Simulation summary

Crystal, Symmetry, Case, Theory, Remark, Result
amorphous phase of In-Ga-Zn-O with 1:3:2 cation stoichiometry, -, "Zn atom (bonded to 4 O; 3.54 Å from the defect) at an O vacancy (charge 0; the missing O was bonded to 1 In, 1 Ga and 1 Zn; nearest metals Ga at 1.4 Å, Zn at 1.6 Å, In at 2.4 Å, Ga at 3.1 Å and In at 3.4 Å)", LAK on r2SCAN geometries, such values missed their lab check; a learned potential made the glass, ⁶⁷Zn quadrupole coupling C_Q (eQV_zz/h) 26.1 MHz
the reaction SiH3CH3* → CH3* + SiH3* on Si-terminated C54-TiSi2(111), -, -, RPBE//rev-vdW-DF2, not checked against measurements, ΔE of reaction with adsorbates at infinite separation 0.16 eV
the reaction CHCHCHCC* → CHCHCH* + C2* on Ni-terminated δ-Ni2Si(100) (axes b < a < c), -, -, harmonic transition-state theory on optB88-vdW//rev-vdW-DF2, the same calculation in rev-vdW-DF2 missed its lab check on barriers, log10(kf/s⁻¹) at 200 °C -0.3; log10(kf/s⁻¹) at 300 °C 2.0; log10(kf/s⁻¹) at 400 °C 3.7; log10 of the backward rate constant in site⁻¹ s⁻¹ at 300 °C and unit coverages 4.5
cubic Ir, Fm3̄m, "Pd solute substituting for Ir at the 60° dislocation with Burgers vector 1/2⟨110⟩, slip vector 1/2⟨110⟩ on (111), line sense along ⟨110⟩, one defect per 8.1 Å of dislocation length", r2SCAN on PBEsol geometries, this method missed its lab check in other metals, "defect–dislocation binding energy, positive for attraction 0.45 eV"